[DFT (PBE)] Si3C2Ge (I-4m2), (100) surface, 4.9 Å film: γ_surf = 1.35 J/m^2
[DFT (PBEsol)] BAlAsSb (R3m), (11-20) surface, 7.7 Å film: γ_surf = 0.84 J/m^2
[DFT (PBE)] CuPt-type In0.5Al0.5P, (11-20) face, 10.1-Å-thick slab: γ_surf = 0.68 J/m^2
[BLYP] hexagonal cadmium(II) sulfide, (11-20) face, 8.3-Å-thick slab (remark: doubtful: it includes the strain energy of another functional's geometry): γ_surf = 0.23 J/m^2
[PET-OMat-S (machine-learned potential)] CoNiSi (No. 31), (100) face, 5.5-Å-thick slab: γ_surf = 2.22 J/m^2
[DFT (PBE)] Cd5SSe2Te2 (No. 160), (11-20) face, 8.9-Å-thick slab: γ_surf = 0.20 J/m^2
[DFT (PBEsol)] AgBiPI (R3m), (11-20) surface, 4.1 Å film: γ_surf = 0.32 J/m^2
[PET-OMat-S (machine-learned potential)] CaZn2Sb2 (No. 164), (11-20) face, 4.4-Å-thick slab: γ_surf = 0.37 J/m^2
[DFT (PBE)] rocksalt lithium chloride (No. 225), (110) face, 9.1-Å-thick slab: γ_surf = 0.31 J/m^2
[DFT-LDA] Mo2Co2Ni (No. 139), (110) face, 5.5-Å-thick slab (remark: doubtful: it includes the strain energy of another functional's geometry): γ_surf = 3.38 J/m^2
[PET-OMat-S (machine-learned potential)] fluorite-type nickel disilicide, (111) face, 9.3-Å-thick slab: γ_surf = 1.12 J/m^2
[DFT (r2SCAN)] Zr2CN (R-3m), (11-20) surface, 4.9 Å film (remark: doubtful: it includes the strain energy of another functional's geometry): γ_surf = 3.33 J/m^2